First-principles data

At the r2SCAN+rVV10 level, GdAgSe2 (I41md) shows a ΔE to next VB (same spin) of 0.00 eV.

At the r2SCAN+rVV10 level, monoclinic KCuAsCl6 (C2, No. 5) shows a ΔE to next VB (same spin) of 0.02 eV.

According to r2SCAN+U, monoclinic K3FeO3 (C2/m, No. 12) has a ΔE to next VB (same spin) of 0.23 eV.

According to r2SCAN, orthorhombic LiBaNpN3 (Cmcm, No. 63) has a ΔE to next VB (same spin) of 0.14 eV.

At the r2SCAN+U level, monoclinic LiTi2O4 (C2/m, No. 12) shows a ΔE to next VB (same spin) of 0.01 eV.

According to r2SCAN, hexagonal Ca3CoN3 (P6_3/m, No. 176) has a ΔE to next VB (same spin) of 0.00 eV.

According to r2SCAN+U, orthorhombic SrMn2O4 (Pbcm, No. 57) has a ΔE to next VB (same spin) of 0.00 eV.

At the r2SCAN level, monoclinic KMnCrSe3 (P2_1/m, No. 11) shows a ΔE to next VB (same spin) of 0.17 eV.

At the r2SCAN level, Ba2AgF8 (Immm) shows a ΔE to next VB (same spin) of 0.00 eV.

According to r2SCAN, cubic CaCu3O4 (Pm-3n, No. 223) has a ΔE to next VB (same spin) of 0.09 eV.

At the r2SCAN+U level, CaCoF4 (Cmmm) shows a ΔE to next VB (same spin) of 0.13 eV.

According to r2SCAN, MnGa2SeS3 (P1) has a ΔE to next VB (same spin) of 0.11 eV.

At the r2SCAN+U level, tetragonal Li4MnCl6F (I-4m2, No. 119) shows a ΔE to next VB (same spin) of 0.50 eV and a ΔE to VB top of opposite spin of 0.54 eV.

According to r2SCAN+rVV10, monoclinic RbAgOsBr6 (C2, No. 5) has a ΔE to next VB (same spin) of 0.00 eV.

According to r2SCAN+U, trigonal KBaUCl6 (P-31c, No. 163) has a ΔE to next VB (same spin) of 0.00 eV.

At the r2SCAN+U+rVV10 level, Rb2MnSnCl6 (Fm-3m) shows a ΔE to next VB (same spin) of 0.40 eV.

According to r2SCAN+rVV10, cubic CsPdCl3 (Pm-3m, No. 221) has a ΔE to next VB (same spin) of 0.00 eV.

According to r2SCAN+U, triclinic La4MgMo2O12 (P-1, No. 2) has a ΔE to next VB (same spin) of 0.19 eV.

At the r2SCAN+rVV10 level, K2PtCl6-type cesium hexachlorotechnetate shows a ΔE to next VB (same spin) of 0.07 eV.

At the r2SCAN+U+rVV10 level, cubic Rb4Mn3SnCl12 (Im-3m, No. 229) shows a ΔE to next VB (same spin) of 0.74 eV.

According to r2SCAN+rVV10, CuPd2F6 (C2/c) has a ΔE to next VB (same spin) of 0.08 eV.

According to r2SCAN, monoclinic Li3HfV2Se6 (C2/m, No. 12) has a ΔE to next VB (same spin) of 0.01 eV.

At the r2SCAN+rVV10 level, Na5CeS4 (Immm) shows a ΔE to next VB (same spin) of 1.74 eV and a ΔE to VB top of opposite spin of 1.74 eV.

At the r2SCAN+U+rVV10 level, tetragonal Ag2CoI4 (I-42m, No. 121) shows a ΔE to next VB (same spin) of 0.00 eV.

According to r2SCAN+U, Sr3Fe2RhO9 (P-3m1) has a ΔE to next VB (same spin) of 0.00 eV.

At the r2SCAN+U level, monoclinic HgNiPuO6 (C2/c, No. 15) shows a ΔE to next VB (same spin) of 0.00 eV.

At the r2SCAN level, ScAm2NbO6 (P21/c) shows a ΔE to next VB (same spin) of 0.00 eV.

According to r2SCAN, hexagonal Ba3InRuIrO9 (P6_3mc, No. 186) has a ΔE to next VB (same spin) of 0.00 eV.

According to r2SCAN+U+rVV10, monoclinic RbMgMnBr5 (C2/c, No. 15) has a ΔE to next VB (same spin) of 0.00 eV.

At the r2SCAN level, triclinic Cu4NiSi2S7 (P1, No. 1) shows a ΔE to next VB (same spin) of 0.10 eV.

According to r2SCAN+U+rVV10, monoclinic C20H28MnNa2O26 (C2/m, No. 12) has a ΔE to next VB (same spin) of 0.07 eV and a ΔE to VB top of opposite spin of 1.39 eV.

According to r2SCAN+rVV10, rhombohedral YI2 (R3m, No. 160) has a ΔE to next VB (same spin) of 0.16 eV.